First-principles data

Within r2SCAN, Au on Si's site in alpha-quartz SiO2 (space group P3221) (net spin 2 μB at charge +1 and 1 μB at charge 0) is found to have an offset ΔQ of the potential energy curve minima for charge states +1 and 0 of 5.33 amu^½ Å and a maximum displacement of any atom between the q = +1 and q = 0 geometries of 0.72 Å.
Ni_Si in 4H-silicon carbide (Si(h) site, total magnetization 3 μ_B (q = -1) and 2 μ_B (q = -2)) was studied in DD-r2SCAN, where its offset ΔQ of the potential energy curve minima for charge states -1 and -2 equals 0.69 amu^½ Å and its maximum displacement of any atom between the q = -1 and q = -2 geometries equals 0.09 Å.
Within HSE06, Zr on Hf's site in monoclinic HfO2 (space group P21/c) (net spin 0 μB at charge 0 and 1 μB at charge -1) is found to have an offset ΔQ of the potential energy curve minima for charge states 0 and -1 of 1.77 amu^½ Å and a maximum displacement of any atom between the q = 0 and q = -1 geometries of 0.18 Å.
Within r2SCAN, Ti_i in beta-silicon nitride (space group P6_3/m) (μ_tot(q = +1) = 3 μB, μ_tot(q = 0) = 2 μB) (remark: one charge is never the lowest (negative U)) is found to have an offset ΔQ of the potential energy curve minima for charge states +1 and 0 of 1.10 amu^½ Å and a maximum displacement of any atom between the q = +1 and q = 0 geometries of 0.10 Å.
Within r2SCAN, H_i-Au_Si in silicon-I (μ_tot(q = -1) = 1 μB, μ_tot(q = -2) = 0 μB) (remark: one charge would lose its carrier to a band) is found to have an offset ΔQ of the potential energy curve minima for charge states -1 and -2 of 2.12 amu^½ Å and a maximum displacement of any atom between the q = -1 and q = -2 geometries of 0.29 Å.